crystal	system	theory	remark	E_des of the etch product [eV]
fluorinated α-Al2O3 (0001) surface with an F coverage of 10.2 nm⁻²	reaction AlCl2* + F* → Al vacancy + AlFCl2(g) at a top Al atom (originally bonded to 3 F and 3 O), surface: rebuilt, cell area: 1.37 nm²	rev-vdW-DF2//r²SCAN+rVV10	not checked against measurements; a state may be metastable; the starting site has a lower form; the surface has many rebuilt forms, and lower ones may exist	4.12
α-AlF3(01-12) with a single AlF3 ad-unit	reaction Al(py)2* + 3 F* → AlF3(py)2(g) (py = pyridine) at the added Al atom (originally bonded to 5 F), 1.92 nm² surface cell	RPBE//r²SCAN+rVV10	not checked against measurements; a state may be metastable; crowded by its periodic images	0.92